F3V (Pm-3m) (up-up-down-down spin configuration) was studied in AM05, where its DOS within ~0.4 eV of E_F equals 0.636 states/eV per atom, its maximum spin magnetic moment on a single atom equals 1.547 Bohr magnetons and its total energy difference ΔE relative to the FM-initialised state equals 17.32 meV per V atom. Al5CoRu5Ti (I-4m2) was studied in PBEsol, where its DOS within ~0.4 eV of E_F equals 0.686 states/eV per atom. Within PBEsol, Al4NP2Sb (Ima2) is found to have a DOS within ~0.4 eV of E_F of 0.254 states/eV per atom and an energy relative to the Pm ordering with 46% unlike pairs of 13.25 meV atom⁻¹. hexagonal Mg2Ni (P6222) (sheared by +0.75% between the [11-20] and [1-100] axes) was studied in PBEsol, where its DOS within ~0.4 eV of E_F equals 0.499 states/eV per atom, its strain energy equals 0.118 meV atom⁻¹ and its σ_shear equals 0.306 GPa.